layered LiMoO2 [R-3m, No. 166] was studied in PET-MAD-S 1.6 (machine-learned potential), where its volume equals 8.9 Å³/atom. MnRu5Ga4(1 1 0) [P4/mmm, No. 123] (8.4 Å film) was studied in WC, where its density of states within about 0.2 eV of the Fermi level equals 1.023 states/eV per atom, its spin polarisation near the Fermi level equals 10.36 % and its largest spin moment on one atom equals 3.548 μB. SrAu2Sn2(1 0 0) [P21/m, No. 11] (9.5 Å film) was studied in DFT (r2SCAN), where its work function equals 3.94 eV. Within hybrid DFT (HSE06), Cu on the Co site (16-fold site) in HfCo5 [F-43m, No. 216] (1 in 20) (remark: doubtful: it includes the strain energy of another functional's geometry) is found to have a substitution energy of -0.35 eV. HfSnO4(0 1 0) [P2/c, No. 13] (11.5 Å film) was studied in mTASK, where its ionization energy equals 7.15 eV. BaSc2HfO6 [Pmc21, No. 26] was studied in rMS-RPBEl, where its calculated widest gap near the Fermi level equals 3.896 eV and its calculated gap between filled and empty levels equals 3.896 eV. Sr2AlBiO6(1 0 0) [I4/m, No. 87] (5.6 Å film) was studied in DFT-PBEsol, where its electron affinity equals 4.31 eV. Within DFT-PBEsol, ordered PtSSe0.8Te0.2 [P3m1, No. 156] is found to have a density of states within about 0.4 eV of the Fermi level of 0.262 states/eV per atom. NbPt2Se3Te3 [Cm, No. 8] was studied in hybrid DFT (HSE06), where its density of states within about 0.4 eV of the Fermi level equals 0.335 states/eV per atom. Zr2TeSe3 [Pmn21] was studied in PET-OMAD-S+D3(BJ) (machine-learned potential), where its shear modulus (Hill average) equals 24.46 GPa, its Young's modulus (Hill average) equals 60.91 GPa, its highest zone-centre vibration of the computed cell equals 262.7 cm⁻¹ and its Poisson's ratio (Hill average) equals 0.245. Within PBEsol+DMFT, In on the Al site in C38-type manganese aluminum germanide (1 in 8) is found to have a largest lasting moment of a d shell in the paramagnet of 2.288 μB and a largest instantaneous moment of a d shell of 2.794 μB. Within GAM, a neutral H interstitial defect in NiAuIn4 [P4/mmm, No. 123] (24-atom cell, from the pure elements) (remark: doubtful: it includes the strain energy of another functional's geometry) is found to have a defect formation energy of 0.66 eV. A neutral Au vacancy in CaAuBi [Cmc21] (24-atom cell, from the pure elements) was studied in PET-OMat-S (machine-learned potential), where its defect formation energy equals 0.69 eV. Within hybrid DFT (HSE06), YPd2Sb(11-20) [P63/mmc, No. 194] (11.3 Å film) is found to have a calculated band gap of 0.00 eV. Within DFT-PBEsol, a neutral Se vacancy (site 2 of 2) in ordered ZnSe0.5Te0.5 [Pmm2, No. 25] (24-atom cell, from the pure elements) is found to have a defect formation energy of 3.41 eV. Ba8Te4PS15 [Cm, No. 8] was studied in PBEsol+D3(BJ), where its largest spin moment on one atom equals 0.499 μB.